DFT results

Within r2SCAN+rVV10, a (001)-oriented K2NiF4-type CrSr2O4 surface (18.8 Å slab) is found to have a density of states within about 0.2 eV of the Fermi energy of 0.438 states/eV per atom, a spin polarisation in the vicinity of the Fermi level of 100 % and a highest spin magnetic moment among all atomic sites of 1.988 μ_B.

A neutral H interstitial in Pt4Pd4Bi in I4/mmm (27-atom cell) was studied in DFT-LDA, where its density of states within about 0.4 eV of the Fermi energy equals 0.965 states/eV per atom.

A (100)-oriented surface of La-Rh-Ga compound LaRhGa3 in I4mm, tetragonal (6.4 Å slab) was studied in r2SCAN meta-GGA, where its density of states within about 0.2 eV of the Fermi energy equals 0.667 states/eV per atom.

Within vdW-DF, a (110) film of GaSnBi (about 12 Å thick, with Al for the outermost Ga) (remark: doubtful) is found to have a density of states within about 0.2 eV of the Fermi energy of 0.467 states/eV per atom.

lithium zinc gallium selenide (LiZn2GaSe4) in I-42m, tetragonal was studied in HSE06 hybrid DFT, where its volume equals 23.1 Å³/atom.

Within r2SCAN meta-GGA, cadmium replacing germanium in monoclinic In2Ge2O7 (site fraction 1/6) is found to have a computed energy of the lowest unoccupied state relative to the highest occupied state of 0.305 eV.

Within optB88-vdW, aluminum replacing tin in ordered Sn0.25Ge0.75 in R-3m, rhombohedral (site fraction 1/8) is found to have a density of states within about 0.4 eV of the Fermi energy of 0.134 states/eV per atom.

Within r2SCAN+D3(BJ), a nanosheet of Ga2In4Te3Se3 in Cm, monoclinic (2-layer-thick film) is found to have a computed band gap of 1.17 eV.